{"compound": "NbAu₅", "space_group": "Cmmm, orthorhombic", "method": "PBEsol+DMFT", "theoretical band gap [eV]": 0.00}
{"compound": "Cu₂ZnCdV₂O₈", "space_group": "C2/m, monoclinic", "system": "+3% biaxial strain in the (001) plane", "method": "DD-RSH-CAM", "theoretical band gap [eV]": 3.80}
{"compound": "Pt₂S₃Se", "space_group": "Pm, monoclinic", "method": "vdW-DF-cx", "theoretical band gap [eV]": 0.00}
{"compound": "SnZnSe₂", "space_group": "P6₃mc, hexagonal", "method": "vdW-DF2", "theoretical band gap [eV]": 0.60}